DFT results

With r2SCAN+rVV10, we obtain for a freestanding ZrO2 membrane with (100) faces and 6 cation layers, derived from the polar oIII polymorph (Pca2_1) (P ∥ c, 4 H2O(ads) per face, 26 Å² cell) (remark: not checked against measurements; some molecules are loosely bound and turn easily; sensitive to the arrangement of H) a spacing between cation layers 1 and 2 (counted from the face with the higher vacuum level) of 2.656 Å, a spacing between cation layers 2 and 3 (counted from the face with the higher vacuum level) of 2.641 Å, a spacing between cation layers 3 and 4 (counted from the face with the higher vacuum level) of 2.638 Å, a spacing between cation layers 4 and 5 (counted from the face with the higher vacuum level) of 2.636 Å and a spacing between cation layers 5 and 6 (counted from the face with the higher vacuum level) of 2.638 Å.